{"compound": "SrRuFeP2", "space_group": "I-4m2", "method": "PBEsol", "formation energy from the elements [eV/atom]": -0.9}
{"compound": "Ti2NbWC3", "space_group": "Cm", "method": "RPA@r²SCAN", "remark": "doubtful: it includes the strain energy of another functional's geometry", "formation energy from the elements [eV/atom]": -0.7}